Calculations on a neutral Rb vacancy (site 2 of 2) in Rb2Li4SbBi in Pmm2 (32-atom cell) with DFT (LDA) (remark: doubtful) yield a total magnetic moment per cell of 0.000 μ_B and a largest on-site spin moment of 0.000 μ_B.
Calculations on SmRu2Si2 in I4/mmm with DFT (LDA) yield a calculated bandgap of 0.00 eV.
Calculations on the (010) surface plane of TiMo$_{2}$NbC$_{4}$ in C2/m, no. 12 (7.7 Å slab) with DFT-r2SCAN yield a vacuum work function of 3.94 eV.
With DFT-r2SCAN, we obtain for neutral Al$_{As}$ (site 1 of 5) in Ga$_{3}$Al$_{3}$NAs$_{5}$ in Pm, no. 6 (24-atom host supercell) a density of states N(E) averaged over approximately E$_{F}$ ± 0.4 eV of 0.170 states/eV per atom.